Computed values

When a Ti_{V} center (site 2 of 2) in HfV2MoO10 [Pmn21, #31] (1 in 4) is calculated with r²SCAN (remark: doubtful: the moment doesn't fit the electron count, so bands are partly filled on this k-mesh), the net spin moment of the cell is 0.578 μB and the largest spin moment on one atom is 0.156 μB.

We ran PBEsol on a Li_{Mg} center (site 5 of 5) in Mg15Co [P-6m2, #187] (1 in 45) (remark: doubtful) and found that its net spin moment of the cell is 2.751 μB.

When a F_{O} center (next to 1 H and 1 P) in ferroelectric RbH2PO4 (1 in 16) is calculated with HSE06 (remark: doubtful), the net spin moment of the cell is 0.000 μB and the largest spin moment on one atom is 0.000 μB.

When a neutral V_{Ga} center in InGaSSe [C2/m, #12] (24-atom cell) is calculated with rVV10, the net spin moment of the cell is 1 μB and the largest spin moment on one atom is 0.352 μB.

When As substituting for O (2-fold site) in CuSiO3 [Pmma] (1 in 24) is calculated with r2SCAN+D3(BJ) (remark: not the ground state), the net spin moment of the cell is 9 μB and the largest spin moment on one atom is 0.794 μB.

When a neutral V_{Br} center (site 1 of 3) in CsGaBr4 [Pnma, #62] (24-atom cell) is calculated with r²SCAN, the net spin moment of the cell is 1 μB and the largest spin moment on one atom is 0.272 μB.

We ran r²SCAN on a Bi_{Se} center (next to 4 Zn) in Cd2Zn2SSe3 [P3m1, #156] (1 in 12) (remark: doubtful: the moment doesn't fit the electron count, so bands are partly filled on this k-mesh) and found that its net spin moment of the cell is 0.778 μB and its largest spin moment on one atom is 0.194 μB.

When a neutral Cd vacancy in Li2CdGeS4 [Pmn21] (32-atom cell) is calculated with r²SCAN, the net spin moment of the cell is 2 μB and the largest spin moment on one atom is 0.456 μB.